First-principles data

formula & system & method & remark & D_0 [eV] \\
\hline
gas-phase HfCl3(NiPr2) fragmenting into HfCl2(NiPr2) and atomic chlorine & - & r2SCAN-D4//ωB97X-D3(BJ) & not checked against measurements & 5.38 \\
gas-phase dissociation SiMeBr → SiBr + CH3 & - & B2GP-PLYP-D3(BJ)//ωB97X-D3(BJ) & not checked against measurements & 3.00 \\
gas-phase dissociation Zr(NMe2)2 → Zr(NMe2) + NMe2 & - & ωB97M-V//ωB97X-D3(BJ) & not checked against measurements; a ground state's spin is unsure; spin-contaminated & 3.75 \\
gas-phase dissociation GeMe3I → GeMe3 + I & - & PBE0-D3(BJ)//ωB97X-D3(BJ) & not checked against measurements & 3.20 \\
gas-phase dissociation IrCp(PF3) → Ir(PF3) + Cp & - & ωB97M-V//ωB97X-D3(BJ) & not checked against measurements; a ground state's spin is unsure & 3.25 \\
gas-phase YF homolysis to Y and F & - & ωB97M-V//ωB97X-D3(BJ) & not checked against measurements; an atom's spin-orbit lowering may be too small & 6.86 \\
gas-phase dissociation SiHMe(OEt) → SiH(OEt) + CH3 & - & PBE0-D3(BJ)//ωB97X-D3(BJ) & not checked against measurements & 2.38 \\
gas-phase HfClBr fragmenting into HfCl and atomic bromine & - & r2SCAN-D4//ωB97X-D3(BJ) & not checked against measurements & 4.74 \\
gas-phase dissociation TiCpBr → TiBr + Cp & - & CCSD(T)//ωB97X-D3(BJ) & not checked against measurements & 4.92 \\
gas-phase dissociation Ti(NH2)2(NMe2) → Ti(NH2)(NMe2) + NH2 & - & ωB97M-V//ωB97X-D3(BJ) & not checked against measurements; a structure keeps a stray imaginary mode & 4.10 \\
the gas-phase dissociation SiF2(NCO) → SiF(NCO) + F & - & PBE0-D3(BJ)//ωB97X-D3(BJ) & not checked against measurements & 4.66 \\
unimolecular gas-phase decomposition of BH3(PH3) to BH3 + PH3 & - & CCSD(T)//ωB97X-D3(BJ) & not checked against measurements & 0.90 \\
gas-phase TiHF fragmenting into TiH and atomic fluorine & - & r2SCAN-D4//ωB97X-D3(BJ) & not checked against measurements & 6.32 \\
the gas-phase dissociation Nb(NMe2)5 → Nb(NMe2)4 + NMe2 & - & B2GP-PLYP-D3(BJ)//ωB97X-D3(BJ) & not checked against measurements & 2.35 \\
the gas-phase dissociation MnCl(CO)4 → MnCl(CO)3 + CO & - & ωB97M-V//ωB97X-D3(BJ) & not checked against measurements & 0.87 \\
the gas-phase dissociation MoCl2Br3 → MoCl2Br2 + Br & - & B2GP-PLYP-D3(BJ)//ωB97X-D3(BJ) & not checked against measurements & 1.51 \\
gas-phase dissociation AuCl(PMe3) → AuCl + PMe3 & - & ωB97M-V//ωB97X-D3(BJ) & not checked against measurements & 2.98 \\
gas-phase dissociation Hf(NEtMe) → Hf + NEtMe & - & ωB97M-V//ωB97X-D3(BJ) & not checked against measurements; an atom's spin-orbit lowering may be too small & 3.83 \\
the gas-phase dissociation AlMe(NH3) → AlMe + NH3 & - & ωB97M-V//ωB97X-D3(BJ) & not checked against measurements & 0.39 \\
gas-phase dissociation Ti(OMe)2 → Ti(OMe) + OCH3 & - & CCSD(T)//ωB97X-D3(BJ) & not checked against measurements; a ground state's spin is unsure & 5.27 \\
the gas-phase dissociation TiI2 → TiI + I & - & ωB97M-V//ωB97X-D3(BJ) & not checked against measurements & 3.52 \\
gas-phase AlH(NiPr2) fragmenting into Al(NiPr2) and atomic hydrogen & - & PBE0-D3(BJ)//ωB97X-D3(BJ) & not checked against measurements & 1.76 \\
gas-phase dissociation (SiMeCl2)2 → CH3SiClSiCl2CH3 + Cl & parent molecule: 1,1,2,2-tetrachloro-1,2-dimethyldisilane & r2SCAN-D4//ωB97X-D3(BJ) & not checked against measurements & 4.61 \\
gas-phase dissociation AlMe2(tBu) → AlMe2 + tBu & - & r2SCAN-D4//ωB97X-D3(BJ) & not checked against measurements & 2.59 \\